crystal & symmetry & functional & remark & heat of formation [eV atom⁻¹] & experiment \\
\hline
SrNi3ZnAl & P2/m & DFT (LDA) & doubtful: it includes the strain energy of another functional's geometry & -0.29 & - \\
Ag1 Br6 Sr1 & P-1 & rev-vdW-DF2 & doubtful: it includes the strain energy of another functional's geometry & -1.11 & - \\
La3 Sr1 Zn2 & P4/mmm & revTPSS & doubtful: it includes the strain energy of another functional's geometry & -0.12 & - \\
Ba1 Br2 F2 Sr1 & P4mm & DFT (r2SCAN) & - & -3.48 & - \\
Ba1 Bi1 Na1 O6 W1 & F-43m & vdW-DF2 & - & -2.37 & - \\
Ba1 Na4 P2 & R-3m & hybrid DFT (HSE06) & - & -0.59 & - \\
La2NiPd & P4/mmm & DFT-PBEsol & - & -0.44 & - \\
Hf1 Mo2 N1 & P4/nmm & PET-OMat-S (machine-learned potential) & - & -0.88 & - \\
Br1 I2 In1 & P-1 & DFT (LDA) & - & -0.95 & - \\
Be1 O2 Rb2 & I4/mmm & DFT-PBEsol & - & -1.75 & - \\
Pt1 Ru3 & Pm-3m & DFT (LDA) & - & 0.06 & - \\
TaMo2WN4 & Amm2 & DFT (r2SCAN) & - & -0.60 & - \\
Se4 V1 & P4/mcc & DFT-PBEsol & - & -0.44 & - \\
CsLiHgTe2 & I-4m2 & hybrid DFT (HSE06) & - & -0.91 & - \\
Ti2NbIn & P4/mmm & PET-OMat-S (machine-learned potential) & - & -0.16 & - \\
S1 Se1 Si2 Te2 & Cm & PET-OMAD-S+D3(BJ) (machine-learned potential) & - & -0.22 & - \\
Al3 As2 In2 P3 & R3m & DFT-PBEsol & - & -0.36 & - \\
Al1 As1 Ga2 In1 Sb3 & Cm & hybrid DFT (HSE06) & - & -0.30 & - \\
Ba1 Ge1 O6 Te1 & P-6c2 & vdW-DF2 & - & -1.92 & - \\
La6 O4 Pb1 Sn1 & Cmmm & SevenNet-0 (machine-learned potential) & - & -2.26 & - \\
Ca6 S8 Sn1 & Fm-3m & SCAN & doubtful: it includes the strain energy of another functional's geometry & -2.06 & - \\
Ti2AuC & R-3m & hybrid DFT (HSE06) & - & -0.75 & - \\
WMnO4 & Cmmm & hybrid DFT (HSE06) & - & -2.01 & WMnO4 (P2/c): formation enthalpy = -2.2549 eV/atom (298 K) \\
Al5 As1 Sb4 & Cm & DFT (r2SCAN) & - & -0.33 & - \\
B1 Co3 Hf1 & Pm-3m & RPA@PBEsol & doubtful: it includes the strain energy of another functional's geometry & -0.32 & - \\
Cd1 S4 Se1 Zn4 & R3m & PET-MAD-S 1.6 (machine-learned potential) & - & -0.92 & - \\
Cu2 Sc3 Zr1 & P4/mmm & r2SCAN+D3(BJ)+SOC & - & -0.19 & - \\
YZrSn & P4/nmm & WC & doubtful: it includes the strain energy of another functional's geometry & -0.68 & - \\
Ag2HgGeSe3Te & Cm & DFT (LDA) & - & -0.08 & - \\
Au2 Sn1 Sr1 & R-3m & DFT (r2SCAN) & - & -0.59 & - \\
Cd2 S3 Se1 Zn2 & R3m & DFT (LDA) & - & -0.70 & - \\
calcium pyrophosphate & C2/m & DFT (r2SCAN) & - & -2.98 & Ca2P2O7 (beta, P41): formation enthalpy = -3338.8 kJ/mol (298 K) \\